Simulation summary

Q: What does r²SCAN+rVV10 give for orthorhombic Ti2O3F2 (Cmmm)?
A: The bulk modulus is 180 GPa.

Q: What does r²SCAN+rVV10 give for orthorhombic Re2MgN4 (Pnnm)?
A: The bulk modulus is 220 GPa.

Task: estimate the r²SCAN+rVV10 result for Tb5Ag2Sb (Pna21).
Answer: bulk modulus 47 GPa

Task: estimate the DFT-r2SCAN result for monoclinic Be2Ta3B4 (C2/m).
Answer: bulk modulus 276 GPa

Task: estimate the DFT-r2SCAN result for hexagonal RuTm6Te2 (P-62m).
Answer: bulk modulus 66 GPa

Task: estimate the r²SCAN+rVV10 result for monoclinic GaCa2SbO6 (P21/c).
Answer: bulk modulus 179 GPa

Q: What does DFT-r2SCAN give for hexagonal V16N17 (P-6m2)?
A: The bulk modulus is 350 GPa.

Task: estimate the r²SCAN+rVV10 result for tetragonal GeTe2 (I-42d).
Answer: bulk modulus 16 GPa

Q: What does r²SCAN+U give for MgNi2O3 (Immm)?
A: The bulk modulus is 197 GPa.

Task: estimate the r²SCAN+rVV10 result for cubic Pd5Mg4Sb4 (P-43m).
Answer: bulk modulus 100 GPa

Q: What does DFT-r2SCAN give for In2GaAs3 (Imm2)?
A: The bulk modulus is 62 GPa.

Q: What does DFT-r2SCAN give for tetragonal Al2Cu2Sr (I4/mmm)?
A: The bulk modulus is 66 GPa.